Computed values

AuSbO$_{2}$ in No. 166, (0001)-plane biaxial strain: -3%, cell clamped out of plane; r2SCAN (remark: doubtful); mean distance to the nearest neighbour: 2.071 Å
ZrPt$_{6}$Ag in No. 123, (001)-plane biaxial strain: +2.4%, cell clamped out of plane; r2SCAN; mean distance to the nearest neighbour: 2.853 Å; shortest distance from Pt to its first shell of neighbours: 2.844 Å; longest distance from Pt to its first shell of neighbours: 2.896 Å
TiSn$_{2}$SSe$_{5}$ in No. 156, fixed HfSn$_{2}$SSe$_{5}$ cell; r2SCAN+rVV10; mean distance to the nearest neighbour: 2.648 Å; mean distance from the Ti site to its 6 nearest neighbours: 2.562 Å
Y$_{4}$CGa$_{2}$ in No. 139, fixed Y$_{4}$CSn$_{2}$ cell; r2SCAN; mean distance to the nearest neighbour: 2.678 Å; mean distance from the Ga site to its 9 nearest neighbours: 3.299 Å
Co$_{2}$RhNi$_{2}$Al$_{5}$ in No. 38, (010)-plane biaxial strain: +1%, cell clamped out of plane; r2SCAN; mean distance to the nearest neighbour: 2.481 Å; shortest distance from Rh to its first shell of neighbours: 2.498 Å; longest distance from Rh to its first shell of neighbours: 2.918 Å
Cr5NiTe8 in P2/m, -1.5% biaxial strain in the (001) plane, other dimensions held; PBEsol; mean distance to the nearest neighbour: 2.641 Å; shortest distance from Ni to its first shell of neighbours: 2.618 Å; longest distance from Ni to its first shell of neighbours: 2.936 Å
MoCu$_{5}$ in No. 189, fixed MoPd$_{5}$ cell; r2SCAN; mean distance to the nearest neighbour: 2.728 Å; mean distance from the Cu site to its 12 nearest neighbours: 2.761 Å
Co$_{3}$Si in No. 225, fixed Ru$_{3}$Si cell; PBEsol; mean distance to the nearest neighbour: 2.582 Å; mean distance from the Co site to its 8 nearest neighbours: 2.582 Å
Ni$_{2}$AgAl$_{4}$ in No. 160, fixed Ni$_{2}$CuAl$_{4}$ cell; r2SCAN; mean distance to the nearest neighbour: 2.476 Å; mean distance from the Ag site to its 12 nearest neighbours: 2.712 Å
Sn$_{3}$Se$_{5}$Te in No. 8, fixed Mo$_{3}$Se$_{5}$Te cell; rev-vdW-DF2; mean distance to the nearest neighbour: 2.740 Å; mean distance from the Sn site to its 6 nearest neighbours: 2.881 Å
BePb$_{3}$Te$_{3}$S in No. 160, fixed BeHg$_{3}$Te$_{3}$S cell; r2SCAN; mean distance to the nearest neighbour: 2.425 Å; mean distance from the Pb site to its 4 nearest neighbours: 2.919 Å
CuInBr$_{4}$ in No. 12, (100)-plane biaxial strain: +2.4%, cell clamped out of plane; r2SCAN+D3(BJ); mean distance to the nearest neighbour: 2.679 Å; shortest distance from Cu to its first shell of neighbours: 2.695 Å; longest distance from Cu to its first shell of neighbours: 2.735 Å
Sn3Zn2Te5 in R-3m, on the lattice of Pb3Zn2Te5; r2SCAN; mean distance to the nearest neighbour: 3.089 Å; mean distance from the Sn site to its 6 nearest neighbours: 3.192 Å
Sn4Si7C in Pm, +2% biaxial strain in the (010) plane, other dimensions held; r2SCAN; mean distance to the nearest neighbour: 2.350 Å; shortest distance from C to its first shell of neighbours: 1.943 Å; longest distance from C to its first shell of neighbours: 1.943 Å
germanium diselenide in No. 43, (100)-plane biaxial strain: +2.4%, cell clamped out of plane; r2SCAN; mean distance to the nearest neighbour: 2.376 Å; shortest distance from Se to its first shell of neighbours: 2.372 Å; longest distance from Se to its first shell of neighbours: 2.391 Å
PdAl$_{2}$F$_{5}$ in No. 123, fixed PdTl$_{2}$F$_{5}$ cell; r2SCAN; mean distance to the nearest neighbour: 2.239 Å; mean distance from the Al site to its 10 nearest neighbours: 2.993 Å
Nb$_{5}$Fe in No. 12, fixed Zr$_{5}$Fe cell; PBEsol; mean distance to the nearest neighbour: 2.913 Å; mean distance from the Nb site to its first shell of neighbours: 3.130 Å
CeGa in Cmcm, +2% biaxial strain in the (001) plane, other dimensions held; PBEsol; mean distance to the nearest neighbour: 2.847 Å; shortest distance from Ga to its first shell of neighbours: 2.596 Å; longest distance from Ga to its first shell of neighbours: 2.596 Å
Y$_{3}$AuZn$_{2}$Al$_{3}$ in No. 189, fixed Y$_{3}$NiZn$_{2}$Al$_{3}$ cell; r2SCAN; mean distance to the nearest neighbour: 2.770 Å; mean distance from the Au site to its 9 nearest neighbours: 2.761 Å
Ti$_{4}$Ir$_{2}$Co$_{4}$NiPtAl$_{4}$ in No. 121, [001] axis strained by +2%, remaining dimensions unchanged; r2SCAN; mean distance to the nearest neighbour: 2.585 Å; shortest distance from Ni to its first shell of neighbours: 2.570 Å; longest distance from Ni to its first shell of neighbours: 2.577 Å
Rb$_{2}$K$_{2}$AuBr$_{2}$Cl in No. 10, (001)-plane biaxial strain: +3.6%, cell clamped out of plane; HSE06; mean distance to the nearest neighbour: 3.448 Å; shortest distance from K to its first shell of neighbours: 3.430 Å; longest distance from K to its first shell of neighbours: 3.525 Å
Nb$_{2}$Co$_{3}$Al in No. 123, (110)-plane biaxial strain: +4.5%, cell clamped out of plane; r2SCAN; mean distance to the nearest neighbour: 2.601 Å; shortest distance from Al to its first shell of neighbours: 2.496 Å; longest distance from Al to its first shell of neighbours: 2.566 Å
AuAgO$_{2}$ in No. 166, fixed ScAgO$_{2}$ cell; r2SCAN; mean distance to the nearest neighbour: 2.069 Å; mean distance from the Au site to its 6 nearest neighbours: 2.134 Å
51R-silicon carbide in No. 160, [0001] axis strained by +3.6%, remaining dimensions unchanged; r2SCAN; mean distance to the nearest neighbour: 1.896 Å; shortest distance from Si to its first shell of neighbours: 1.895 Å; longest distance from Si to its first shell of neighbours: 1.951 Å